Simulation summary

compound  symmetry  system  functional  remark  result
GaAl3P3As  R3m  neutral P vacancy (next to 1 Al and 3 Ga), 32-atom cell, from the pure elements  r2SCAN meta-GGA  doubtful: it includes the strain energy of another functional's geometry  formation enthalpy 3.7 eV
cubic Cs2SnBr6(111) surface  -  18.7 Å thick  DFT (PBEsol)  -  surface energy γ 0.1 J/m²